DFT results

gaseous SnF4(AsH3)⁻ (doublet, in loosely held pieces, anion of: (arsine)tetrafluorotin) was studied in ωB97X-D3(BJ), where its shortest Sn-F distance equals 1.950 Å and its Sn-As distance equals 3.990 Å.
Within ωB97X-D3(BJ), gaseous SnF4(NH3) (name: amminetetrafluorotin) is found to have a shortest Sn-F distance (center to ligand) of 1.896 Å, a longest Sn-F distance (center to ligand) of 1.911 Å, a Sn-N distance of 2.257 Å, a smallest F-Sn-F angle of 98 degrees, a largest F-Sn-F angle of 118 degrees and a smallest F-Sn-N angle of 82 degrees.